DFT results

Q: What does vdW-DF2 give for 2,2,6,6-tetramethyl-3,5-heptanedione (enol) adsorbed on TiN(111), with a full layer of O in the places of the next N (not dissociated, surface concentration 0.68E14 cm-2) (remark: an idealized termination; a bond of the surface opens)?
A: The min. d(O–Ti), adsorbate O to surface Ti is 1.98 Å.